DFT results

formula, symmetry, case, functional, volume [Å³/atom]
RuPdBaSiGe, "C222, No. 21", superlattice with a 1 + 1 repeat, PET-OMAD-S (machine-learned potential), 20.4